Simulation summary

Calculations on ordered Hf0.5Ti0.5VZn6 (space group #139) with LDA (remark: doubtful: it includes the strain energy of another functional's geometry) yield a mixing energy relative to TiVZn6 and HfVZn6 in the P4/mmm structure of 2.125 meV per atom.